Calculated properties

Compound  Space group  Case  Theory  Remark  Result
GaSeF  C2/m  -  rVV10  -  frequency of the lowest Γ-point optical mode (negative values denote imaginary frequencies) 53.64 1/cm
rhombohedral KHI₂  R3̄m  -  DFT (PBEsol)  -  frequency of the lowest Γ-point optical mode (negative values denote imaginary frequencies) 39.80 1/cm; mean electronic dielectric constant ε_∞ 2.813; static refractive index n(0) averaged over directions 1.677; linear birefringence (e-ray index minus o-ray index) 0.398
tetragonal SrCaLa₂Au  P4/mmm  constrained to the SrCaLa₂Rh lattice  SG4  -  electronic DOS in a window of about ±0.2 eV centered on the Fermi energy 1.379 states/eV per atom
tetragonal ordered Mg₀.₈Zn₀.₂S₀.₈Te₀.₂  I4̄  -  hybrid DFT (HSE06)  doubtful: it includes the strain energy of another functional's geometry  Zn₅S₄Te–Mg₅S₄Te mixing energy (I4̄ endmembers as reference) 16.50 meV per atom
HfNb2C2N  P3m1  -  PET-OMat-S (machine-learned potential)  -  heat of formation -0.93 eV per atom
monoclinic indium tantalate (InTaO₄)  P2₁/c  -  hybrid DFT (HSE06)  -  heat of formation -2.41 eV per atom
tetragonal ordered GaMo₀.₅W₀.₅O₄F  P4̄m2  +1.6% strain along [100], no Poisson relaxation  DFT (r2SCAN)  without LO-TO splitting  highest phonon wavenumber at q = 0 (without LO–TO splitting) 1011 1/cm
monoclinic InGa₅Se₅S  Cm  P = 2 GPa  rVV10  without LO-TO splitting  highest phonon wavenumber at q = 0 (without LO–TO splitting) 313 1/cm
gallium arsenide (GaAs)  -  +2.4% strain applied along the [111] axis  DFT (r2SCAN)  -  energy relative to the unstrained structure 5.565 meV per atom; σ (uniaxial, tension positive) 3.326 GPa
Si2CSn  Fmm2  -  optB88-vdW  -  atomic volume 19.5 Å³ per atom
tetragonal yttrium niobate  -  -  DFT (PBEsol)  -  mean electronic dielectric constant ε_∞ 4.863; static refractive index n(0) averaged over directions 2.205; linear birefringence (e-ray index minus o-ray index) -0.065
CaCu2Sn2  C2/m  -  MACE-MPA-0 (machine-learned potential)  -  K_0 58 GPa